Mg2HgZnTe3Se in Pm by HSE06 (remark: doubtful: it includes the strain energy of another functional's geometry) → energy of mixing from Mg2HgZnTe4 and Mg2HgZnSe4 in the Pmm2 structure 10.03 meV/atom